{"formula": "La3PdSn3Ge2(10-10) slab", "sg": "P-62m", "case": "19.8 Å film", "xc": "DFT (PBEsol)", "remark": "doubtful: the reference from which the result counts may be unsound", "surface energy [J/m^2]": 0.75}